Q: What does rev-vdW-DF2 give for a sheet of CdFeCl4 (C2/m) (1 layer)?
A: The density of states within about 0.2 eV of the Fermi energy is 0.648 states/eV per atom, the spin polarization around the Fermi energy is -100 % and the largest local magnetic moment (spin contribution) is 3.508 Bohr magnetons.

Q: What does TPSS give for H at the C position (next to 4 C) in orthorhombic silicon carbide (Pmm2) (+2.4% biaxial strain in the (010) plane, 1/16 doping) (remark: doubtful: it includes the strain energy of another functional's geometry)?
A: The ΔE_sub is 1.94 eV.

Task: estimate the HSEsol result for a neutral Zn interstitial in 6H-ZnS (P63mc) (36-atom cell).
Answer: calculated largest Eg near the Fermi energy 1.826 eV and calculated HOMO-LUMO energy gap ΔEHL 1.363 eV
As measured, undoped ZnS (6H, P63mc) has a band gap of 3.84 eV.

Q: What does rSCAN give for a neutral Si vacancy (next to 4 Ge) in Ge2Si (P-1) (24-atom cell, Ge-rich) (remark: doubtful: it includes the strain energy of another functional's geometry)?
A: The energy of formation is 2.51 eV.